Simulation summary

Compound & Symmetry & System & expt. & Method & Result \\
\hline
Ta2RhB2 & P4/mbm & no spin & - & PBE & formation enthalpy -0.67 eV atom⁻¹ \\
Tl3AgSe2 & P21/c & - & - & r2SCAN+rVV10 & total magnetic moment per atom 0.00 μB/atom \\
orthorhombic PtS2 & Pbca & - & PtS2 (P-3m1): band gap 0.95 eV & r2SCAN+D4 & calculated bandgap energy 1.26 eV \\
orthorhombic KCaSb & Pnma & no spin & - & r2SCAN & calculated bandgap energy 2.21 eV \\
rhombohedral NiPtTe2 & R-3m & - & - & r2SCAN & calculated bandgap energy 0.00 eV \\
orthorhombic Li2MnSnSe4 & Pmn21 & - & - & r2SCAN & maximum atomic magnetic moment μ_max 4.30 μB; saturation magnetisation μ_0M_s 0.00 T; lowest energy among non-FM spin configurations, referenced to FM -7 meV per magnetic atom \\
KNp2O7 & Cmcm & - & - & r2SCAN & total magnetic moment per atom 0.10 μB/atom \\
Ca3Pt4Ga4 & I-43m & - & - & r2SCAN & formation enthalpy -0.92 eV atom⁻¹ \\